DFT results

Crystal & Space group & Method & Bulk elastic modulus [GPa] & experiment \\
\hline
2H-MoSe$_{2}$ & - & r2SCAN & 35 & bulk modulus = 45.7 GPa \\
CuMgBe$_{2}$AlO$_{5}$ & R3m & r2SCAN & 181 & - \\
Lu$_{6}$PdGe$_{2}$Si$_{8}$ & Pmm2 & r2SCAN & 100 & - \\
TiTa$_{2}$WP$_{4}$ & Pmm2 & r2SCAN & 204 & - \\
NiCoTe$_{4}$ & P2/m & r2SCAN & 59 & - \\
TlGa$_{26}$SbAs$_{26}$ & F$\bar{4}$3m & PBEsol & 67 & - \\
Ir$_{8}$Pd$_{3}$Hg$_{3}$CdGa$_{3}$Al$_{6}$ & P4mm & r2SCAN & 167 & - \\
delta′-LiAl$_{3}$ & Pm$\bar{3}$m & r2SCAN & 70 & - \\
monoclinic TlGaSe$_{2}$ & - & r²SCAN+rVV10 & 33 & - \\
WRe$_{4}$C$_{3}$ & P$\bar{6}$m2 & r2SCAN & 419 & - \\
Ag2PbAl2Sn3S8 & P21 & r²SCAN+rVV10 & 41 & - \\
Cr$_{2}$Ge$_{3}$O$_{12}$ & P2$_{1}$/c & r²SCAN+rVV10 & 110 & - \\
Hf$_{7}$B$_{10}$N$_{2}$ & P$\bar{6}$m2 & r2SCAN & 261 & - \\
MoGa6Al7Sb6As7Cl & R3 & r²SCAN+rVV10 & 53 & - \\
ScZr3C3Br2 & P2/m & r2SCAN & 56 & - \\
VCoAs & F$\bar{4}$3m & r2SCAN & 160 & - \\
chalcopyrite LiGaSe$_{2}$ & - & r²SCAN+rVV10 & 42 & - \\
Li$_{2}$Sc$_{3}$Zr$_{5}$N$_{9}$ & P2/m & r2SCAN & 207 & - \\
BaSrCoUO$_{6}$ & P2$_{1}$ & r²SCAN+U & 122 & - \\
Hf$_{2}$N$_{2}$Te & P4$_{2}$/mmc & r2SCAN & 124 & - \\
Ca$_{2}$PbO$_{4}$ & Fd$\bar{3}$m & r2SCAN & 113 & - \\
K3NaRu2O8 & C2/c & r2SCAN & 30 & - \\
Gd8V7O24 & P-1 & r²SCAN+U & 170 & - \\
FePtB & Cmcm & r2SCAN & 218 & - \\
ordered Cs$_{0.5}$Rb$_{0.5}$ScO$_{2}$ & P$\bar{6}$m2 & r²SCAN+rVV10 & 108 & - \\
Mg$_{2}$V$_{4}$O$_{9}$ & C2/c & r2SCAN & 200 & - \\
K2LiAg3Sb2S8 & P-4 & r2SCAN & 33 & - \\
Cd31CmPTe23S8 & Cm & r2SCAN & 43 & - \\
half-Heusler TiCoSb & F-43m & PBEsol & 157 & - \\
TmAgSi & P-62m & r2SCAN & 101 & - \\
Na$_{2}$Mg$_{2}$Zr$_{4}$Ru$_{3}$ & I4/mmm & r2SCAN & 54 & - \\
NiPdAl$_{2}$Si$_{2}$ & P$\bar{4}$m2 & r2SCAN & 146 & - \\